hybrid DFT (HSE06) gives Sc₃Na₂RbTe₆ (space group Cm) a wavenumber of the lowest-lying optical phonon at the Brillouin zone centre (negative if imaginary) of 64.53 cm^-1. B3LYP predicts that ZnK₂GeCl₆ (space group R3) (-1.5% biaxial strain in the (10-10) plane) has a wavenumber of the lowest-lying optical phonon at the Brillouin zone centre (negative if imaginary) of 35.74 cm^-1.